compound	symmetry	method	intensity reflection coefficient at 450 nm [%]	intensity reflection coefficient at 550 nm [%]	intensity reflection coefficient at 633 nm [%]	intensity reflection coefficient at 650 nm [%]
Mg1 Ru1 Sn1	P4/nmm, #129	r²SCAN	41	48	52	53